DFT (r2SCAN) gives Ba2OsN4 (P21/m) (temperature: 300) a maximum directional lattice thermal conductivity at 300 K from the Boltzmann transport equation with r2SCAN of 1.21 W/(m K), a r2SCAN BTE phonon thermal conductivity κ_ph in the direction of poorest heat conduction at 300 K of 0.85 W/(m K), a κ_L,max/κ_L,min at 300 K (r2SCAN, BTE) of 1.43, an average lattice thermal conductivity κ_L at 300 K without isotope scattering (Boltzmann transport equation, r2SCAN) of 1.08 W/(m K), a mean relative phonon linewidth at 300 K (r2SCAN) of 4.5 % and a r2SCAN coherence fraction κ_C/(κ_P + κ_C) at 300 K of 15 %.
DFT (r2SCAN) gives NaCuO2 (Pnma) (temperature: 300) a maximum directional lattice thermal conductivity at 300 K from the Boltzmann transport equation with r2SCAN of 32.17 W/(m K), a smallest principal value of the lattice thermal conductivity tensor at 300 K calculated with the r²SCAN functional of 3.49 W/(m K), a κ_L,max/κ_L,min (r2SCAN, 300 K) of 9.2, an average lattice thermal conductivity κ_L at 300 K without isotope scattering (Boltzmann transport equation, r2SCAN) of 13.32 W/(m K), a mean relative phonon linewidth at 300 K (r2SCAN) of 2.0 % and a wave-like tunneling fraction of the lattice thermal conductivity at 300 K from the Boltzmann transport equation with r2SCAN of 3 %.